Al2Cr3O12 in Pbcn, no. 60 / DFT-r2SCAN / energy of formation -2.18 eV/atom
Zn3Al6SiP4Se8 in I-4, no. 82 / DFT-r2SCAN / volume 22.4 Å³/atom
B2 PdAl in Pm-3m, no. 221 / DFT-r2SCAN / computed band gap 0.00 eV
AlAsS in Pbam, no. 55 / r²SCAN+rVV10 / bulk modulus 25 GPa
Cu2S in P6322 / DFT-r2SCAN / density 5.57 g/cm³ / energy above competing phases 4 meV/atom / cohesive energy 3.79 eV/atom / states at Fermi level 0.08 per eV per atom; vs experiment: Cu2S (phase not stated): cohesive energy 3.55 eV per atom (heats of formation); Cu2S (α, orthorhombic): density 5.8 g/cm³
Ca6Mg7Pt16 in Fm-3m, no. 225 / DFT-r2SCAN / net moment 0.00 μB/atom
GeNb2S4 in Pmma, no. 51 / r²SCAN+rVV10 / energy of formation -1.04 eV/atom
KPd4Se2Br4 in P-42m, no. 111 / DFT-r2SCAN / shear modulus 6 GPa / Young's modulus 17 GPa